Compound & Case & Theory & Remark & Result \\
\hline
O adsorbed on clean Ta(110), coverage 19.6 nm⁻² & reaction 1/2 O2(g) → O(surface), 0.92 nm² surface cell & RPBE//r2SCAN+rVV10 & r2SCAN+rVV10 missed its lab check; a rebuilt layer, which a real surface needn't reach & mean reaction energy between zero coverage and this coverage -4.00 eV; mean differential reaction energy over the coverage step from 13.0 per nm² to this coverage -3.66 eV \\
Si(111):H with one H on every top-layer Si atom, after uptake of 2.6 HCl per nm² & reaction HCl(g) → HCl(surface, split or whole), 1.15 nm² surface cell & HSE06//r2SCAN+rVV10 & r2SCAN+rVV10 missed its lab check on metals; a rebuilt layer, which a real surface needn't reach & mean reaction energy between zero coverage and this coverage -0.45 eV; mean differential reaction energy over the coverage step from 1.7 per nm² to this coverage -0.74 eV \\
initially bare tetragonal SrTiO3(001), TiO2-ended, after adsorbing 2.5 HCl per nm² & reaction HCl(g) → HCl(surface, split or whole), 1.21 nm² cell & RPBE//r2SCAN+rVV10 & not checked against measurements & mean reaction energy between zero coverage and this coverage -1.20 eV; mean differential reaction energy over the coverage step from 0.8 per nm² to this coverage -1.11 eV \\
restructured C54 TiSi$_2$(001) with 0.6 N nm⁻² adsorbed on the initially bare surface & reaction N(g) → N(surface), 1.57 nm² surface cell & r2SCAN+rVV10 & not checked against measurements; a rebuilt layer, which a real surface needn't reach & mean reaction energy between zero coverage and this coverage -6.56 eV \\
initially bare monoclinic WO3(001), after adsorbing 3.7 HCl per nm² & reaction HCl(g) → HCl(surface, split or whole), 1.08 nm² cell & HSE06//r2SCAN+rVV10 & not checked against measurements & mean reaction energy between zero coverage and this coverage -0.43 eV; mean differential reaction energy over the coverage step from 2.8 per nm² to this coverage -0.37 eV \\
pristine CoSi$_2$(111) slab with Si-Co-Si trilayer termination after Br adsorption at 3.6 per nm² & reaction 1/2 Br2(g) → Br(surface), 1.10 nm² surface cell & rev-vdW-DF2//r2SCAN+rVV10 & not checked against measurements & mean reaction energy between zero coverage and this coverage -1.63 eV; mean differential reaction energy over the coverage step from 0.9 per nm² to this coverage -1.63 eV \\
initially bare Si0.5Ge0.5(100), with buckled dimers (p(2×2)), after adsorbing 9.8 Br per nm² & reaction Br(g) → Br(surface), 1.23 nm² cell & HSE06//r2SCAN+rVV10 & r2SCAN+rVV10 missed its lab check on metals; a rebuilt layer, which a real surface needn't reach; one random arrangement of the alloy & mean reaction energy between zero coverage and this coverage -2.70 eV \\
chlorine-modified α-quartz SiO$_2$(0001), obtained from the bare siloxane-terminated surface by replacing 7.0 O/nm² with 2 Cl apiece & reaction O(surface) + 2 HCl(g) → 2 Cl(surface) + H2O(g), 1.44 nm² surface cell & (RPA+rSE)@PBEsol//r2SCAN+rVV10 & not checked against measurements; a rebuilt layer, which a real surface needn't reach & mean reaction energy between zero coverage and this coverage 0.03 eV \\
initially bare GaN(10-10), after adsorbing 4.1 H per nm² & reaction 1/2 H2(g) → H(surface), 0.99 nm² cell & (RPA+rSE)@PBEsol//r2SCAN+rVV10 & not checked against measurements & mean reaction energy between zero coverage and this coverage -0.89 eV \\
diamond(111), with one H on each top C atom, after replacing 1.1 H per nm² by Cl & reaction H(surface) + 1/2 Cl2(g) → Cl(surface) + 1/2 H2(g), 0.88 nm² surface cell & rev-vdW-DF2//r2SCAN+rVV10 & r2SCAN+rVV10 missed its lab check on metals & mean reaction energy between zero coverage and this coverage -0.32 eV \\
initially pristine α-Al$_2$O$_3$(1$\bar{1}$02) after substitution of 2 Br for each of 0.8 O atoms per nm² & reaction O(surface) + Br2(g) → 2 Br(surface) + 1/2 O2(g), 1.22 nm² surface cell & HSE06//r2SCAN+rVV10 & not checked against measurements & mean reaction energy between zero coverage and this coverage 0.66 eV \\
initially bare GaAs(110), after adsorbing 3.0 Br per nm² & reaction HBr(g) → Br(surface) + 1/2 H2(g), 1.35 nm² cell & rev-vdW-DF2//r2SCAN+rVV10 & r2SCAN+rVV10 missed its lab check on metals; a rebuilt layer, which a real surface needn't reach & mean reaction energy between zero coverage and this coverage -1.14 eV \\